Computed values

[MVS] ordered InP₀.₄As₀.₆ [No. 119]: mean electron mass = 0.10 m_e